DFT results

According to PET-OMAD-S+D3(BJ) (machine-learned potential), ordered Mg0.4Zn0.4Cd0.2S (space group Cm) has a volume of 20.9 Å³/atom.